DFT results

Formula, Case, Method, Remark, Result
reaction Cu(P(CH3)3)(acac)* → Cu(P(CH3)3)* + acac* on Al/Cu-terminated θ-CuAl2(101), acac: acetylacetonate, harmonic transition-state theory on optB88-vdW//rev-vdW-DF2, "the same calculation in rev-vdW-DF2 missed its lab check on barriers; no saddle, as the path falls straight to the products", "log10 of the forward rate constant in s⁻¹ (200 °C) 11.3; log10 of the forward rate constant in s⁻¹ (300 °C) 11.4; log10 of the forward rate constant in s⁻¹ (400 °C) 11.5; log10 of the backward rate constant in s⁻¹ (300 °C, per site at unit coverages) 2.3; log10 of the reaction probability per collision from the gas (300 °C) 0.0"
the reaction H2O2* → OOH* + H* on Mo(110) precovered with 2.3 (EtCp) per nm², 1.75 nm² cell, harmonic transition-state theory on RPBE//rev-vdW-DF2, "an adsorbed state may be short-lived; only an estimate, as no saddle converged; may be too fast, as any rise to the separated fragments isn't counted", log10 of the forward rate constant in s⁻¹ (200 °C) 11.1; log10 of the forward rate constant in s⁻¹ (300 °C) 11.4; log10 of the forward rate constant in s⁻¹ (400 °C) 11.6
surface step W(CH3)6* → W(CH3)5* + CH3* on Si-terminated tetragonal WSi2(112) with a preadsorbed Si coverage of 14.5 nm⁻², periodic surface cell of 1.24 square nanometres, harmonic transition-state theory on rev-vdW-DF2, "this method missed its lab check on clean surfaces' barriers; an adsorbed state may be short-lived; the search may have missed a lower arrangement of the layer; may be too fast, as any rise to the separated fragments isn't counted", log10 of the forward rate constant in s⁻¹ (200 °C) 6.5; log10 of the forward rate constant in s⁻¹ (300 °C) 7.8; log10 of the forward rate constant in s⁻¹ (400 °C) 8.8
reaction cod* → cyclo[CH2CH2CHCHCH2CHCHCH]* + H* on Al/Cu-terminated η2-CuAl(001) (axes b < c < a), "cod: 1,5-cyclooctadiene", harmonic transition-state theory on optB88-vdW//rev-vdW-DF2, the same calculation in rev-vdW-DF2 missed its lab check on barriers, "log10 of the forward rate constant in s⁻¹ (200 °C) 3.8; log10 of the forward rate constant in s⁻¹ (300 °C) 5.3; log10 of the forward rate constant in s⁻¹ (400 °C) 6.3; log10 of the backward rate constant in s⁻¹ (300 °C, per site at unit coverages) 6.1; log10 of the reaction probability per collision from the gas (300 °C) -0.1"
reaction Ru(acac)2(CO)2* → Ru(acac)(CO)2* + acac* on Al-terminated RuAl(100) precovered with 22.3 Ru per nm², "1.61 nm² cell, acac: acetylacetonate", harmonic transition-state theory on r2SCAN+rVV10//rev-vdW-DF2, "the same calculation in rev-vdW-DF2 missed its lab check on clean surfaces' barriers; may include the slab's own magnetism; the program warned about an electronic state; the search may have missed a lower arrangement of the layer; DFT didn't follow the whole path; may be too fast, as any rise to the separated fragments isn't counted", log10 of the forward rate constant in s⁻¹ (200 °C) 7.1; log10 of the forward rate constant in s⁻¹ (300 °C) 8.1; log10 of the forward rate constant in s⁻¹ (400 °C) 8.8
reaction chd* → cyclo[CH2CHCHCHCHCH]* + H* on Ir(111) precovered with 3.1 acac per nm², "1.61 nm² cell, acac: acetylacetonate, chd: 1,3-cyclohexadiene", harmonic transition-state theory on rev-vdW-DF2, "this method missed its lab check on clean surfaces' barriers; the layer has a lower arrangement that the search missed; the layer rearranges into a higher form than its reference, and a lower one may exist; the search may have missed a lower arrangement of the layer; may be too fast, as any rise to the separated fragments isn't counted", "log10 of the forward rate constant in s⁻¹ (200 °C) 1.2; log10 of the forward rate constant in s⁻¹ (300 °C) 2.7; log10 of the forward rate constant in s⁻¹ (400 °C) 3.7; log10 of the reaction probability per collision from the gas (300 °C, if the layer doesn't block it) -10.1"
SiBr3Cl* → SiBr3* + Cl* on Si-terminated HfSi(210) (b < c < a), -, harmonic transition-state theory on optB88-vdW//rev-vdW-DF2, "the same calculation in rev-vdW-DF2 missed its lab check on barriers; the path may rise further; only an estimate, as no saddle converged; further bonds break past the saddle", "log10 of the forward rate constant in s⁻¹ (200 °C) 12.2; log10 of the forward rate constant in s⁻¹ (300 °C) 12.2; log10 of the forward rate constant in s⁻¹ (400 °C) 12.2; log10 of the backward rate constant in s⁻¹ (300 °C, per site at unit coverages) -9.5; log10 of the reaction probability per collision from the gas (300 °C) 0.0"
the reaction H2* → 2 H* on Si-terminated C54-TiSi2(111) precovered with 17.6 H per nm², 1.36 nm² cell, harmonic transition-state theory on RPBE//rev-vdW-DF2, "the surface itself rearranges; the layer has a lower arrangement that the search missed; the barrier may be too high, as the path starts above the reactants' lowest state; the layer rearranges into a higher form than its reference, and a lower one may exist; the search may have missed a lower arrangement of the layer; may include a further rebuilding of the surface; DFT didn't follow the whole path", "log10 of the forward rate constant in s⁻¹ (200 °C) 3.9; log10 of the forward rate constant in s⁻¹ (300 °C) 5.2; log10 of the forward rate constant in s⁻¹ (400 °C) 6.1; log10 of the backward rate constant in s⁻¹ (300 °C, per site at unit coverages) 7.8"
MeCpH* → MeCp* + H* on Rh(100), MeCpH: 1-methylcyclopentadiene, harmonic transition-state theory on optB88-vdW//rev-vdW-DF2, the same calculation in rev-vdW-DF2 missed its lab check on barriers, "log10 of the forward rate constant in s⁻¹ (200 °C) 11.2; log10 of the forward rate constant in s⁻¹ (300 °C) 11.5; log10 of the forward rate constant in s⁻¹ (400 °C) 11.7; log10 of the backward rate constant in s⁻¹ (300 °C, per site at unit coverages) 3.9; log10 of the reaction probability per collision from the gas (300 °C) 0.0"
surface step Al(C2H5)2(CH3O)* → Al(C2H5)2* + CH3O* on Al-terminated ZrAl3(110) with the D0₂₃ structure, -, harmonic transition-state theory on r2SCAN+rVV10//rev-vdW-DF2, the same calculation in rev-vdW-DF2 missed its lab check on barriers; a reactant or product has no intact minimum, log10 of the forward rate constant in s⁻¹ (200 °C) 6.7; log10 of the forward rate constant in s⁻¹ (300 °C) 7.7; log10 of the forward rate constant in s⁻¹ (400 °C) 8.4; log10 of the reaction probability per collision from the gas (300 °C) 0.0
reaction Ru(EtCp)(dmpd)* → Ru(EtCp)* + dmpd* on Ru(0001) precovered with 7.5 NH per nm², "1.59 nm² cell, dmpd: 2,4-dimethylpentadienyl", harmonic transition-state theory on r2SCAN+rVV10//rev-vdW-DF2, "the same calculation in rev-vdW-DF2 missed its lab check on clean surfaces' barriers; the layer has a lower arrangement that the search missed; DFT didn't follow the whole path; may be too fast, as any rise to the separated fragments isn't counted", "log10 of the forward rate constant in s⁻¹ (200 °C) -6.4; log10 of the forward rate constant in s⁻¹ (300 °C) -3.1; log10 of the forward rate constant in s⁻¹ (400 °C) -0.8; log10 of the reaction probability per collision from the gas (300 °C, if the layer doesn't block it) -11.5"
reaction Ni(Me-amd)2* → Ni(CH3NC(CH3)NCH2)(Me-amd)* + H* on Al/Ni-terminated NiAl(110) precovered with 1.8 CH3CH(CH2)CH3 per nm², "1.64 nm² cell, Me-amd: N,N'-dimethylacetamidinate", harmonic transition-state theory on optB88-vdW//rev-vdW-DF2, "the same calculation in rev-vdW-DF2 missed its lab check on clean surfaces' barriers; may be too fast, as any rise to the separated fragments isn't counted", "log10 of the forward rate constant in s⁻¹ (200 °C) 1.9; log10 of the forward rate constant in s⁻¹ (300 °C) 3.8; log10 of the forward rate constant in s⁻¹ (400 °C) 5.1; log10 of the reaction probability per collision from the gas (300 °C, if the layer doesn't block it) 0.0"
TiF4* dissociation into TiF3* and F* on Al-terminated Al3Ti(110) with 17.1 preadsorbed H atoms per nm², periodic surface cell of 1.4 square nanometres, harmonic transition-state theory on r2SCAN+rVV10//rev-vdW-DF2, "the same calculation in rev-vdW-DF2 missed its lab check on clean surfaces' barriers; the layer rearranges into a higher form than its reference, and a lower one may exist; the search may have missed a lower arrangement of the layer; may be too fast, as any rise to the separated fragments isn't counted", "log10 of the forward rate constant in s⁻¹ (200 °C) 10.3; log10 of the forward rate constant in s⁻¹ (300 °C) 10.4; log10 of the forward rate constant in s⁻¹ (400 °C) 10.5; log10 of the reaction probability per collision from the gas (300 °C, if the layer doesn't block it) 0.0"
the reaction Co(iPr-amd)2* + H* → Co(iPr-amd)* + HiPr-amd* on Co/Si-terminated CoSi2(110), "HiPr-amd: N,N'-diisopropylacetamidine, iPr-amd: N,N'-diisopropylacetamidinate", harmonic transition-state theory on RPBE//rev-vdW-DF2, "the saddle is only one stage's, and another may be higher; the barrier may be far too high, as the path may not begin at the reactant's lowest pose; DFT didn't follow the whole path", "log10 of the forward rate constant in s⁻¹ (200 °C, per site at unit coverages) 6.8; log10 of the forward rate constant in s⁻¹ (300 °C, per site at unit coverages) 7.8; log10 of the forward rate constant in s⁻¹ (400 °C, per site at unit coverages) 8.6; log10 of the backward rate constant in s⁻¹ (300 °C, per site at unit coverages) -18.4"
"SiHI2* dissociation to SiHI* + I* on the Ru/Si termination of CsCl-type RuSi(110), Si-precovered at 14.4 nm⁻²", periodic surface cell of 0.97 square nanometres, harmonic transition-state theory on RPBE//rev-vdW-DF2, -, log10 of the forward rate constant in s⁻¹ (200 °C) 8.3; log10 of the forward rate constant in s⁻¹ (300 °C) 9.0; log10 of the forward rate constant in s⁻¹ (400 °C) 9.6
the reaction NiCl* + H* → Ni* + HCl* on Al-terminated Ni2Al3(10-11), -, harmonic transition-state theory on rev-vdW-DF2, "this method missed its lab check on barriers; the path's real top is probably higher; only an estimate, as no saddle converged", "log10 of the forward rate constant in s⁻¹ (200 °C, per site at unit coverages) -11.3; log10 of the forward rate constant in s⁻¹ (300 °C, per site at unit coverages) -6.8; log10 of the forward rate constant in s⁻¹ (400 °C, per site at unit coverages) -3.6; log10 of the backward rate constant in s⁻¹ (300 °C, per site at unit coverages) 12.6"
"Mo(C6H6)2* splitting into Mo(C6H6)* and C6H6* on the (112) facet of tetragonal MoSi2, Si-terminated, with 4.8 CH3 per nm² preadsorbed", periodic surface cell of 1.65 square nanometres, harmonic transition-state theory on RPBE//rev-vdW-DF2, "the barrier may be too high, as the path starts above the reactants' lowest state; the layer rearranges into a higher form than its reference, and a lower one may exist; the path may rise further; only an estimate, as no saddle converged; may be too fast, as any rise to the separated fragments isn't counted; the reactant is unbound in this method, so this means little", log10 of the forward rate constant in s⁻¹ (200 °C) -13.3; log10 of the forward rate constant in s⁻¹ (300 °C) -9.0; log10 of the forward rate constant in s⁻¹ (400 °C) -5.9
reaction IrF* → Ir* + F* on Si-terminated IrSi(011) (axes b < a < c) precovered with 5.1 F per nm², periodic surface cell of 1.57 square nanometres, harmonic transition-state theory on RPBE//rev-vdW-DF2, the surface itself rearranges, log10 of the forward rate constant in s⁻¹ (200 °C) 5.8; log10 of the forward rate constant in s⁻¹ (300 °C) 6.9; log10 of the forward rate constant in s⁻¹ (400 °C) 7.7
dissociation of adsorbed CHNH2 into adsorbed NH2 and CH on the Si-terminated Mo5Si3(110) surface, -, harmonic transition-state theory on rev-vdW-DF2, this method missed its lab check on barriers, "log10 of the forward rate constant in s⁻¹ (200 °C) 6.5; log10 of the forward rate constant in s⁻¹ (300 °C) 7.8; log10 of the forward rate constant in s⁻¹ (400 °C) 8.7; log10 of the backward rate constant in s⁻¹ (300 °C, per site at unit coverages) -2.5"
Al(N(CH3)2)2(Cp)* → Al(N(CH3)2)2* + (Cp)* on the Al/Rh-terminated RhAl(110) surface, -, harmonic transition-state theory on rev-vdW-DF2, "this method missed its lab check on barriers; an adsorbate's ring lies on the surface, and has nearly left its metal; an earlier saddle may be higher", log10 of the forward rate constant in s⁻¹ (200 °C) 13.0; log10 of the forward rate constant in s⁻¹ (300 °C) 13.1; log10 of the forward rate constant in s⁻¹ (400 °C) 13.1
splitting of adsorbed TaF5 into adsorbed TaF4 and one fluorine adatom on Al-terminated Al3Ta(110) with aluminum predeposited at an areal density of 17.2 atoms/nm², periodic surface cell of 1.4 square nanometres, harmonic transition-state theory on optB88-vdW//rev-vdW-DF2, "the same calculation in rev-vdW-DF2 missed its lab check on clean surfaces' barriers; may be too fast, as any rise to the separated fragments isn't counted", log10 of the forward rate constant in s⁻¹ (200 °C) 9.9; log10 of the forward rate constant in s⁻¹ (300 °C) 10.3; log10 of the forward rate constant in s⁻¹ (400 °C) 10.6; log10 of the reaction probability per collision from the gas (300 °C) 0.0
the reaction TaF* → Ta* + F* on Si-terminated TaSi2(10-12) precovered with 2.6 SiCl per nm², 1.53 nm² cell, harmonic transition-state theory on optB88-vdW//rev-vdW-DF2, the same calculation in rev-vdW-DF2 missed its lab check on clean surfaces' barriers, "log10 of the forward rate constant in s⁻¹ (200 °C) -4.6; log10 of the forward rate constant in s⁻¹ (300 °C) -1.6; log10 of the forward rate constant in s⁻¹ (400 °C) 0.4; log10 of the backward rate constant in s⁻¹ (300 °C, per site at unit coverages) 10.8"
SiI3CH3* dissociation to SiI2CH3* + I* on the Ti5Si3(0001) surface exposing both Si and Ti, -, harmonic transition-state theory on rev-vdW-DF2, this method missed its lab check on barriers; the program warned about an electronic state; it probably has a faster way to split; DFT didn't follow the whole path, "log10 of the forward rate constant in s⁻¹ (200 °C) 10.5; log10 of the forward rate constant in s⁻¹ (300 °C) 10.9; log10 of the forward rate constant in s⁻¹ (400 °C) 11.1; log10 of the backward rate constant in s⁻¹ (300 °C, per site at unit coverages) -18.5; log10 of the reaction probability per collision from the gas (300 °C) 0.0"